With optB88-vdW//rev-vdW-DF2, we obtain for the reaction Co(acac)2* → Co(CH3C(O)CHC(CH2)O)(acac)* + H* on Si-terminated CoSi2(111) precovered with 16.1 Si per nm² (1.49 nm² cell, acac: acetylacetonate) (remark: the same calculation in rev-vdW-DF2 missed its lab check on clean surfaces' barriers) an E<sub>TS</sub> − E<sub>IS</sub>, with the adsorbed reactant as initial state of 1.02 eV, an E<sub>TS</sub> − E(gas-phase reactant) of -1.15 eV and a transition-state energy relative to that on the clean surface, both referenced to the gas phase of 0.43 eV.